Simulation summary

LuHI (R-3m, No. 166)
functional: vdW-DF-cx
remark: doubtful: the average over energy may be far from the value at the Fermi level itself, and can even change the other way
electronic density of states near the Fermi level (within about 0.2 eV): 0.192 states/eV per atom

ZrTaRu (I4mm, No. 107)
functional: SOGGA
E_f: -0.35 eV/atom